Computed values

## (001)-oriented silicon (2×1 surface, bare apart from the active site), band of the Si-H stretch of SiH bonded to three Si (one mode per cell) at the reacting site before the step H* + Cl* → HCl(g) (at neighbouring atoms of two dimers in one row (Si-H and Ge-Cl)), cell area 2.4 nm²
r²SCAN+rVV10 results
harmonic vibrational frequency: 2177 cm-1
anharmonic frequency (Morse estimate): 2097 cm-1
harmonic wavenumber after deuteration (H → D): 1566 cm-1